Computed values

A substitutional Ti impurity at the Hf site adjacent to a substitutional Y impurity at the Hf site in orthorhombic HfO2 (#29) (charge 0, spin 1/2, about C1 symmetry, nucleus: O with 2 Hf at 2.13 to 2.25 Å, 1 Ti at 2.15 Å and 1 O at 2.25 Å, with the most spin) was studied in r²SCAN on HSE06 geometries (remark: a lower, rearranged state exists; the electron may be partly the host's own; in a test radical the isotropic part was over 25% off the all-electron value), where its ¹⁷O hyperfine coupling (A_xx + A_yy + A_zz)/3 equals -87.9 MHz and its ¹⁷O anisotropic hfi parameter (A∥ − a)/2 equals -87.2 MHz.